Simulation summary

1. Ba2TeSe2 (I4/mmm, No. 139): DFT-PBEsol strong optical absorption onset E_onset at 10 μm⁻¹ 2.075 eV, power reflection coefficient at 589 nm 34.02 %, index of refraction n for 589 nm light 3.728, extinction coefficient k at 589 nm 0.496, index of refraction n for 193 nm light 1.538, extinction coefficient k at 193 nm 1.779
2. indium tin oxide (InSnO3) (P-31m, No. 162): DFT-r2SCAN strong optical absorption onset E_onset at 10 μm⁻¹ 3.145 eV, power reflection coefficient at 589 nm 14.29 %, index of refraction n for 589 nm light 2.193, index of refraction n for 193 nm light 1.616, extinction coefficient k at 193 nm 0.719